First-principles data

Compound; Symmetry; Case; Theory; Remark; Defect formation energy [eV]
In₅AlAs₆; No. 157; point defect V(As)[0] (site 3 of 3), supercell size: 36 atoms, reference: pure elements; DFT (PBEsol); doubtful; 2.2
ordered Sn₀.₁₂₅Ge₀.₂₅Si₀.₆₂₅; No. 25; point defect V(Ge)[0] (site 1 of 2), supercell size: 32 atoms, reference: pure elements; DFT (PBEsol); -; 1.7
Pb₆Se₅Te; No. 47; point defect V(Pb)[0] (site 4 of 4), supercell size: 24 atoms, reference: pure elements; optB88-vdW; doubtful: it includes the strain energy of another functional's geometry; 2.4
RbInBiH; R3m; neutral Bi vacancy, 32-atom cell, from the pure elements; optB86b-vdW; doubtful: it includes the strain energy of another functional's geometry; 1.7
Zr₃SnTe₈; No. 186; point defect Arᵢ[0], supercell size: 24 atoms, reference: pure elements; DFT (r2SCAN); -; 1.9
Ca₂RhPdN; No. 123; point defect Ca(Pd)[0], supercell size: 40 atoms, reference: pure elements; hybrid DFT (HSE06); doubtful: it includes the strain energy of another functional's geometry; 1.2
LaRhGa₃; No. 107; point defect Ga(Rh)[0], supercell size: 25 atoms, reference: pure elements; SCAN+rVV10; doubtful: it includes the strain energy of another functional's geometry; 0.4
TiCrIr₆; No. 187; point defect Cr(Ir)[0] (site 1 of 2), supercell size: 24 atoms, reference: pure elements; DFT (r2SCAN); doubtful: the cells may be in different spin or electronic states, so their differences needn't come from the stated change; 0.3
Au6Si; P4/mmm; neutral N interstitial, 28-atom cell, Si-rich; r2SCAN+D4; doubtful; 2.1
Ga₆AlN₇; No. 8; point defect Nᵢ[0], supercell size: 28 atoms, reference: pure elements; DFT (LDA); doubtful: it includes the strain energy of another functional's geometry; 3.9
TiNb₁₅; No. 221; point defect V(Nb)[0] (site 1 of 4), titanium-rich, 32 atoms/cell; hybrid DFT (HSE06); doubtful: it includes the strain energy of another functional's geometry; 2.6
Ti₅Nb₅Mo₂; No. 12; point defect Ti(Nb)[0] (next to 4 Nb and 10 Ti), supercell size: 36 atoms, reference: pure elements; DFT (r2SCAN); -; 0.1
Cs₄Ag₂PBi; No. 38; point defect Ag(Bi)[0], supercell size: 32 atoms, reference: pure elements; DFT (PBEsol); -; 2.4
ZrIr₂Pt; No. 123; point defect V(Ir)[0], supercell size: 32 atoms, reference: pure elements; PET-OMAD-S (machine-learned potential); -; 2.0
TiTaWRu; No. 99; point defect V(Ti)[0], supercell size: 32 atoms, reference: pure elements; DFT (PBEsol); -; 4.7
NaGeP; No. 156; point defect Krᵢ[0], supercell size: 72 atoms, reference: pure elements; DFT (PBEsol); -; 2.4